Simulation summary

The (11-20) facet of Ti4AuC2As (P-6m2) (d_slab = 7.7 Å) was studied in HSE06, where its density of states within about 0.2 eV of the Fermi level equals 0.380 states/eV per atom. A Mg substitutional on Al (next to 4 As) in Ga5Al2As6Sb (R3m) (on 1 of 6 sublattice sites) was studied in PET-OMAD-S (machine-learned potential), where its substitution energy equals 0.40 eV. Within r2SCAN, Mg2Pd3Sn (C2/m) is found to have a density of states within about 0.4 eV of the Fermi level of 0.342 states/eV per atom, a shear modulus (Hill average) of 40.03 GPa, a Young's modulus (Hill average) of 108.0 GPa, a Poisson's ratio (Hill average) of 0.348, a longitudinal speed of sound in a polycrystal of 4.575 km/s and a transverse speed of sound in a polycrystal of 2.207 km/s. Within SOGGA, a neutral Al-on-Y antisite (11-fold site) in Y6Ga2Al (P-62m) (27-atom cell) is found to have a density of states within about 0.4 eV of the Fermi level of 1.150 states/eV per atom. The (100) facet of Ga-Al compound Ga5Al7 (C2/m) (d_slab = 19.7 Å) was studied in HSE06, where its computed band gap equals 0.00 eV. Within r2SCAN, Se substituting for B in W2B (I4/mcm) (1 in 8) is found to have a substitution energy of 4.32 eV. A two-dimensional (2D) nanosheet of lead zinc telluride PbZnTe2 (P3m1) (thickness 1 layer) was studied in r2SCAN, where its mean electron mass equals 0.14 m_e. A neutral Te-on-Sn antisite in SnTe2 (P-3m1) (27-atom cell, Te-rich) was studied in PET-MAD-S 1.6 (machine-learned potential) (remark: doubtful: it includes the strain energy of another functional's geometry), where its defect formation energy equals 0.15 eV.